Simulation summary

Within r²SCAN+rVV10, triclinic Ga7As3O18 (space group P-1) is found to have a D_calc of 6.20 g/cm³ and an E_coh of 4.73 eV atom⁻¹.